IrAl (space group Pm-3m), antiphase boundary on (110), with a shift of 1/2[1-11], after sliding sideways from the ideal structure, under 2% compressive biaxial strain in the plane | RPBE on r2SCAN geometries (remark: the same calculation in r2SCAN missed its lab check) | planar fault energy: 388 mJ/m²
amorphous Si2N2O, reaction Si-N + H2O → Si-OH + H-N of one molecule with one Si-N bond, mean over 3 typical bonds | rev-vdW-DF2 on r2SCAN+rVV10 geometries (remark: barely checked against measurements; a learned potential made the glass; probably about 0.2 eV too low, to judge by coupled cluster on molecules; at some sites the attacked bond doesn't fully break; at some sites it includes the molecule's move from another atom, where it may react more easily) | reaction barrier measured from the molecule's most stable state beside the bond: 2.34 eV
C54 titanium disilicide (space group Fddd, orthorhombic), tungsten at the titanium position (W_Ti) | RPBE (remark: not checked against measurements) | V_rel: -3.2 Å³ | dE_f/dε for biaxial strain in the (001) plane, tension positive: 41 meV/% | slope of defect formation energy vs. axial tensile strain, uniaxial stress in the [100] direction: 18 meV/%
non-crystalline InGaZnO4 formed by cooling at 3 kelvin per picosecond, Zn atom (bonded to 4 O at 1.95 to 2.08 Å), pristine structure from quench run 8 | r2SCAN with semicore states (remark: such values missed their lab check; a learned potential made the glass) | ⁶⁷Zn C_Q: -16.6 MHz
the hcp Ru(0001) / Pmmn Cu3Al(100) junction, listed from the bottom up, matched at 4:1 surface cells, strained by up to 2.6%, close-packed rows parallel | RPBE (remark: the same calculation in r2SCAN missed its lab check; an idealized interface) | adhesion work of Cu3Al atop Ru: 3.19 J m-2
the gas-phase reaction Al(N(CH3)2)(CH3)2 → Al(N(CH3)2)(CH3) + CH3 | rev-vdW-DF2//PBE0-D3(BJ) (remark: not checked against measurements) | heat of reaction, ΔH, at 298 K: 331.3 kJ mol⁻¹
CHNH adsorbed on Ru/Si-terminated CsCl-type RuSi(110) | rev-vdW-DF2 | nearest surface Ru distance from adsorbate C: 2.05 Å | nearest surface Ru distance from adsorbate N: 2.13 Å | C–H bond length in the adsorbate: 1.10 Å | C–N bond length in the adsorbate: 1.30 Å | N–H bond length in the adsorbate: 1.03 Å
ZnEt2 adsorbed on hydroxylated monoclinic HfO2(001), with 7.6 bridging OH per nm², molecular adsorption, coverage 0.95 nm⁻² | r2SCAN+rVV10 (remark: not checked against measurements) | adsorption energy, negative when adsorption is favourable: -1.18 eV